At the r2SCAN+rVV10 level, monoclinic Cs₂Mg₂SeTe₂ (C2/m) shows a cesium 5p occupation number per atom of 6.0, a Cs 5p-band center vs. VBM (occupied states) of -8.01 eV, a tellurium 5s occupation number per atom of 1.9, a Te 5s-band center vs. VBM (occupied states) of -9.93 eV, a tellurium 5p occupation number per atom of 5.3 and a Te 5p-band center vs. VBM (occupied states) of -1.33 eV.

According to r2SCAN+rVV10, monoclinic C₁₄H₁₆CdCl₄N₂ (P2₁/c) has a nitrogen 2p occupation number per atom of 3.9, a N 2p-band center vs. VBM (occupied states) of -8.04 eV, a hydrogen 1s occupation number per atom of 0.6, a H 1s-band center vs. VBM (occupied states) of -6.41 eV, a cadmium 4d occupation number per atom of 10 and a Cd 4d-band center vs. VBM (occupied states) of -6.98 eV.

At the r2SCAN+U level, MgFeP2O7 (P-1) shows an iron 3d occupation number per atom of 6.2, a Fe 3d-band center vs. VBM (occupied states) of -3.17 eV, a phosphorus 3p occupation number per atom of 1.0, a P 3p-band center vs. VBM (occupied states) of -6.90 eV, an oxygen 2p occupation number per atom of 5.1 and an O 2p-band center vs. VBM (occupied states) of -4.54 eV.

At the DFT-r2SCAN level, tetragonal InOSc₂Zr (P4/mmm) shows an indium 5p occupation number per atom of 2.7, an In 5p-band center vs. E_F (occupied states) of -2.47 eV, an oxygen 2p occupation number per atom of 4.9 and an O 2p-band center vs. E_F (occupied states) of -7.04 eV.

According to r2SCAN+rVV10, monoclinic C₁₇H₁₇NO₄Zn (C2) has a carbon 2p occupation number per atom of 2.8, a C 2p-band center vs. VBM (occupied states) of -4.72 eV, an oxygen 2p occupation number per atom of 4.8 and an O 2p-band center vs. VBM (occupied states) of -3.45 eV.

According to DFT-r2SCAN, orthorhombic CuInSc (Pmma) has a scandium 3d occupation number per atom of 1.9, a Sc 3d-band center vs. E_F (occupied states) of -1.85 eV, a copper 3d occupation number per atom of 9.7, a Cu 3d-band center vs. E_F (occupied states) of -3.55 eV, an indium 5s occupation number per atom of 1.2 and an In 5s-band center vs. E_F (occupied states) of -6.07 eV.

At the DFT-r2SCAN level, rhombohedral KO₃Pd₂ (R-3m) shows a potassium 3p occupation number per atom of 6.0, a K 3p-band center vs. VBM (occupied states) of -13.77 eV, a palladium 4d occupation number per atom of 8.4, a Pd 4d-band center vs. VBM (occupied states) of -3.12 eV, an oxygen 2p occupation number per atom of 4.9 and an O 2p-band center vs. VBM (occupied states) of -4.54 eV.

At the DFT-r2SCAN level, orthorhombic Ba₅GaIn₂ (Pbam) shows a gallium 4s occupation number per atom of 1.7, a Ga 4s-band center vs. E_F (occupied states) of -5.45 eV, a gallium 4p occupation number per atom of 3.1 and a Ga 4p-band center vs. E_F (occupied states) of -0.84 eV.